DFT results

Ba4NiTa10O30 in C2, monoclinic by HSE06 hybrid DFT → largest absolute integrated magnetization in any Ni atomic sphere 1.72 Bohr magnetons
SrZr2F11 in Ibam, orthorhombic by HSE06 hybrid DFT → largest absolute integrated magnetization in any F atomic sphere 0.17 Bohr magnetons
Cs3Rb3NiF8 in R-3m, rhombohedral by HSE06 hybrid DFT → largest absolute integrated magnetization in any Ni atomic sphere 1.78 Bohr magnetons
Ba10NiTi8NbO30 in I4/mmm, tetragonal by HSE06 hybrid DFT → largest absolute integrated magnetization in any Ni atomic sphere 1.24 Bohr magnetons
Ca3CuON2 in P4/mmm, tetragonal by HSE06 hybrid DFT → largest absolute integrated magnetization in any N atomic sphere 0.27 Bohr magnetons, largest absolute integrated magnetization in any Cu atomic sphere 0.24 Bohr magnetons
Sr2Co(OH)6 in P21/c by HSE06 hybrid DFT → largest absolute integrated magnetization in any Co atomic sphere 2.61 Bohr magnetons
orthorhombic PrMnO3 by HSE06 hybrid DFT (remark: 4f moments left out) → largest absolute integrated magnetization in any Mn atomic sphere 3.35 Bohr magnetons
TbCuB5O10 in Ibam, orthorhombic by HSE06 hybrid DFT (remark: 4f moments left out) → largest absolute integrated magnetization in any Cu atomic sphere 0.77 Bohr magnetons